Calculations on the reaction Ru(CH3)Cp(CO)2* → Ru(CH2)Cp(CO)2* + H* on Ru(0001) precovered with 10.1 O per nm² (1.59 nm² cell) with harmonic transition-state theory on r2SCAN+rVV10//rev-vdW-DF2 (remark: the same calculation in rev-vdW-DF2 missed its lab check on clean surfaces' barriers; may be too fast, as any rise to the separated fragments isn't counted) yield a decadic logarithm of the forward rate coefficient in s⁻¹ at 200 °C of -3.0, a decadic logarithm of the forward rate coefficient in s⁻¹ at 300 °C of 0.1 and a decadic logarithm of the forward rate coefficient in s⁻¹ at 400 °C of 2.4.